{"formula": "Al2Zn9Y3", "sg": "C2/m", "case": "Cd on the Al site (Cd_Al), 1 in every 4 substituted", "xc": "r²SCAN", "a-axis lattice constant [Å]": 13.44, "b [Å]": 9.227, "c-axis length [Å]": 4.258, "mean dopant–neighbour distance over the 8 closest atoms [Å]": 2.790, "volumetric strain based on volume per atom [%]": 0.984}
{"formula": "RhIr5", "sg": "Amm2", "xc": "GGA-PBEsol", "a-axis lattice constant [Å]": 4.398, "b [Å]": 2.712, "c-axis length [Å]": 14.10, "mass per unit volume [g/cm³]": 21.01, "average nearest-neighbor distance [Å]": 2.695, "shortest interatomic distance d_min [Å]": 2.690}
{"formula": "CdY5", "sg": "P4/mmm", "xc": "r²SCAN", "a-axis lattice constant [Å]": 3.625, "c-axis length [Å]": 14.18, "mass per unit volume [g/cm³]": 4.962, "average nearest-neighbor distance [Å]": 3.419, "average nearest-neighbor distance around Cd (CN = 8) [Å]": 3.242}
{"formula": "Al5Ru6Ti", "sg": "C2/m", "case": "Cd on the Al site (Cd_Al) (site 1 of 3), 1 in every 15 substituted", "xc": "r²SCAN", "a-axis lattice constant [Å]": 4.264, "b [Å]": 12.75, "c-axis length [Å]": 6.016, "mean dopant–neighbour distance over the 8 closest atoms [Å]": 2.666, "volumetric strain based on volume per atom [%]": 1.276}
{"formula": "Pd5SnP", "sg": "P4/mmm", "case": "In substituting for Sn, 1 in 4", "xc": "r²SCAN", "a-axis lattice constant [Å]": 3.956, "c-axis length [Å]": 6.964, "mean dopant–neighbour distance over the 12 closest atoms [Å]": 2.851, "volumetric strain based on volume per atom [%]": -0.194}
{"formula": "In5Zr4Sc", "sg": "P4/mmm", "xc": "r²SCAN", "a-axis lattice constant [Å]": 3.149, "c-axis length [Å]": 22.14}
{"formula": "Al4GaInSb6", "sg": "P1", "xc": "r²SCAN", "a-axis lattice constant [Å]": 4.408, "b [Å]": 7.641, "c-axis length [Å]": 11.64}
{"formula": "Ir3Fe", "sg": "Pm-3m", "case": "Pt on the Ir site (Pt_Ir), 16.7% Pt substitution", "xc": "GGA-PBEsol", "a-axis lattice constant [Å]": 3.791, "mean dopant–neighbour distance over the 12 closest atoms [Å]": 2.680, "volumetric strain based on volume per atom [%]": 3.603}
{"formula": "yttrium tetraboride", "sg": "P4/mbm", "case": "In on the Y site (In_Y), 1 in every 8 substituted", "xc": "GGA-PBEsol", "a-axis lattice constant [Å]": 7.065, "c-axis length [Å]": 4.025, "volumetric strain based on volume per atom [%]": 0.926}
{"formula": "CaYPd6", "sg": "P4/mmm", "case": "La substituting for Ca, 1 in 4", "xc": "r²SCAN", "a-axis lattice constant [Å]": 4.109, "c-axis length [Å]": 8.215, "mean dopant–neighbour distance over the 12 closest atoms [Å]": 2.942, "volumetric strain based on volume per atom [%]": 0.996}
{"formula": "AgNCO", "sg": "P21/m", "case": "Hg on the Ag site (Hg_Ag), 1 in every 8 substituted", "xc": "r²SCAN+D3(BJ)", "a-axis lattice constant [Å]": 3.263, "b [Å]": 6.332, "c-axis length [Å]": 5.607, "mean dopant–neighbour distance over the 2 closest atoms [Å]": 2.496, "volumetric strain based on volume per atom [%]": 2.011}
{"formula": "zirconium monosilicide", "sg": "C2/c", "xc": "r²SCAN", "a-axis lattice constant [Å]": 3.769, "b [Å]": 9.940, "c-axis length [Å]": 3.762, "mass per unit volume [g/cm³]": 5.622, "average nearest-neighbor distance [Å]": 2.591, "average nearest-neighbor distance around Si (CN = 9) [Å]": 2.714, "experiment": "ZrSi (FeB type, Pnma): density = 5.66 g/cm³"}
{"formula": "Ag2Ba", "sg": "P6/mmm", "xc": "r²SCAN", "a-axis lattice constant [Å]": 4.861, "c-axis length [Å]": 4.360, "mass per unit volume [g/cm³]": 6.572, "average nearest-neighbor distance [Å]": 3.055, "shortest interatomic distance d_min [Å]": 2.806}
{"formula": "ZrHfSeTe3", "sg": "Cm", "xc": "r²SCAN+D3(BJ)", "a-axis lattice constant [Å]": 14.97, "b [Å]": 3.930, "c-axis length [Å]": 6.795, "mass per unit volume [g/cm³]": 6.817, "average nearest-neighbor distance [Å]": 2.774, "conventional unit cell angle β [deg]": 116.9}
{"formula": "chalcopyrite CuBSe2", "sg": "I-42d", "case": "Mn substituting for B, 1 in 10", "xc": "r²SCAN", "a-axis lattice constant [Å]": 5.308, "c-axis length [Å]": 9.884, "mean dopant–neighbour distance over the 4 closest atoms [Å]": 2.413, "volumetric strain based on volume per atom [%]": 3.021}
{"formula": "1T-hafnium ditelluride", "sg": "P-3m1", "case": "Pt on the Hf site (Pt_Hf), 1 in every 9 substituted", "xc": "r²SCAN+rVV10", "a-axis lattice constant [Å]": 3.962, "c-axis length [Å]": 6.777, "mean dopant–neighbour distance over the 6 closest atoms [Å]": 2.745, "volumetric strain based on volume per atom [%]": -0.377}
{"formula": "RuZrBa2O6", "sg": "I4/mmm", "xc": "r²SCAN", "a-axis lattice constant [Å]": 5.795, "c-axis length [Å]": 8.194}
{"formula": "CuSc3", "sg": "Immm", "xc": "r²SCAN", "a-axis lattice constant [Å]": 3.372, "b [Å]": 4.827, "c-axis length [Å]": 10.22}
{"formula": "Co8Cu", "sg": "I4/mmm", "xc": "r²SCAN", "a-axis lattice constant [Å]": 7.433, "c-axis length [Å]": 3.545, "mass per unit volume [g/cm³]": 9.073, "average nearest-neighbor distance [Å]": 2.457, "shortest interatomic distance d_min [Å]": 2.444}
{"formula": "AlHf2C MAX phase", "xc": "r²SCAN", "a-axis lattice constant [Å]": 3.265, "c-axis length [Å]": 14.34, "mass per unit volume [g/cm³]": 9.937, "average nearest-neighbor distance [Å]": 2.446, "shortest interatomic distance d_min [Å]": 2.261, "experiment": "a = 3.28, c = 14.36 Å, density = 9.94 g/cm³ (theoretical density from lattice parameters)"}
{"formula": "NbMnLaBaO6", "sg": "P1", "xc": "HSE", "remark": "not the ground state", "a-axis lattice constant [Å]": 5.755, "b [Å]": 5.755, "c-axis length [Å]": 5.748}
{"formula": "Cu3AsSe4", "sg": "I-42m", "case": "B substituting for Cu (site 1 of 2), 1 in 12", "xc": "r²SCAN", "a-axis lattice constant [Å]": 5.613, "c-axis length [Å]": 10.73, "mean dopant–neighbour distance over the 4 closest atoms [Å]": 2.047, "volumetric strain based on volume per atom [%]": -1.376}
{"formula": "Nb3TiB4", "sg": "Pmm2", "case": "C on the B site (C_B) (site 4 of 4), 1 in every 16 substituted", "xc": "r²SCAN", "a-axis lattice constant [Å]": 3.127, "b [Å]": 3.278, "c-axis length [Å]": 8.681, "mean dopant–neighbour distance over the 2 closest atoms [Å]": 1.821, "volumetric strain based on volume per atom [%]": -0.712}
{"formula": "SnCu2Au", "sg": "Amm2", "xc": "r²SCAN", "a-axis lattice constant [Å]": 4.270, "b [Å]": 5.919, "c-axis length [Å]": 10.15}